| Crystal | Space group | Theory | Result |
|---|---|---|---|
| NiRhCuSn | F-43m | r²SCAN | average Bader charge of Ni -0.11 e; average Bader charge of Rh -0.66 e; average Bader charge of Cu 0.13 e; average Bader charge of Sn 0.64 e |
| Nb2S3 | C2/m | r²SCAN | hydrostatic bulk modulus 90.7 GPa |
| Cu2InVS4 | Ama2 | r²SCAN | me* 3.90 mₑ |
| TaVPd | P4/nmm | r²SCAN | σ_abs/V for a small spherical nanoparticle in water at λ = 400–700 nm 11 μm²/μm³; σ_abs/V for a small spherical nanoparticle in water at λ = 700–1350 nm 4.0 μm²/μm³ |